Simulation summary

- CdZn5S5Se (space group #8), neutral sulfur vacancy (site 4 of 5), 36-site supercell: DFT-HSE06 calculated max. energy gap near E_F 2.288 eV, calculated energy of the lowest unoccupied state relative to the highest occupied state 2.288 eV
- Y2Si2O7 (space group P21/m): revPBE0 calculated max. energy gap near E_F 7.966 eV, calculated energy of the lowest unoccupied state relative to the highest occupied state 7.966 eV
- Na2PbCdCl6 (space group #146), neutral chlorine vacancy (site 1 of 2), 30-site supercell: DFT-r2SCAN calculated max. energy gap near E_F 2.728 eV, calculated energy of the lowest unoccupied state relative to the highest occupied state 0.734 eV
- Li7TaO6 (space group #146), sodium substitutional on lithium (site 2 of 3), substituted fraction x = 1/14: DFT-HSE06 calculated max. energy gap near E_F 6.085 eV, calculated energy of the lowest unoccupied state relative to the highest occupied state 6.085 eV
- Cs3CdCl5 (space group I4/mcm), Ga substituting for Cd, 1 in 4: RS-DDH calculated max. energy gap near E_F 3.023 eV, calculated energy of the lowest unoccupied state relative to the highest occupied state 2.880 eV, total spin moment m_s of the cell 1 μ_B, max. atomic spin moment m_s 0.336 μ_B
- Pm2O3 (space group P-3m1): optB88-vdW calculated max. energy gap near E_F 3.870 eV, calculated energy of the lowest unoccupied state relative to the highest occupied state 3.870 eV
- SrBi2TiO6 (space group #146): DFT (LDA) calculated max. energy gap near E_F 2.805 eV, calculated energy of the lowest unoccupied state relative to the highest occupied state 2.805 eV
- Ba2MnO3 (space group C2/c), F substituting for O (site 2 of 4), 1 in 12: DFT-r2SCAN (remark: not the ground state) calculated max. energy gap near E_F 0.780 eV, calculated energy of the lowest unoccupied state relative to the highest occupied state 0.780 eV
- Ga3P2As (space group P63mc), Hg substituting for Ga (next to 1 As and 3 P), 1 in 24: MN15 calculated max. energy gap near E_F 1.773 eV, calculated energy of the lowest unoccupied state relative to the highest occupied state 0.000 eV
- BaP10 (space group #36): DFT-PBEsol calculated max. energy gap near E_F 0.891 eV, calculated energy of the lowest unoccupied state relative to the highest occupied state 0.891 eV
- ZrS3 (zirconium trisulfide) (space group #11): r2SCAN+rVV10 calculated max. energy gap near E_F 1.435 eV, calculated energy of the lowest unoccupied state relative to the highest occupied state 1.435 eV; vs measured: optical gap 2.17 eV (monoclinic, single crystal, optical transmission)
- Ga4P2AsSb (space group #17), tin substitutional on arsenic, substituted fraction x = 1/4: r2SCAN+D3(BJ) (remark: doubtful) calculated max. energy gap near E_F 0.376 eV
- NaAgIn2Te4 (space group I-4), neutral Na vacancy, 32-atom cell: r2SCAN+D4 calculated max. energy gap near E_F 1.054 eV, calculated energy of the lowest unoccupied state relative to the highest occupied state 0.000 eV
- KCu3Se2 (space group #12), nickel substitutional on copper (9-fold site), substituted fraction x = 1/18: DFT-HSE06 calculated max. energy gap near E_F 1.038 eV, calculated energy of the lowest unoccupied state relative to the highest occupied state 1.038 eV, total spin moment m_s of the cell 1 μ_B, max. atomic spin moment m_s 0.903 μ_B
- CaTiP2O8 (space group #12), arsenic substitutional on phosphorus, substituted fraction x = 1/6: DFT-HSE06 calculated max. energy gap near E_F 4.151 eV, calculated energy of the lowest unoccupied state relative to the highest occupied state 4.151 eV
- AgCo2GaF8 (space group #65), neutral gallium on the cobalt site, 24-site supercell: DFT-HSE06 (remark: not the ground state; doubtful: the moment doesn't fit the electron count, so bands are partly filled on this k-mesh) calculated max. energy gap near E_F 1.212 eV, calculated energy of the lowest unoccupied state relative to the highest occupied state 0.000 eV, total spin moment m_s of the cell 8.25 μ_B, max. atomic spin moment m_s 2.792 μ_B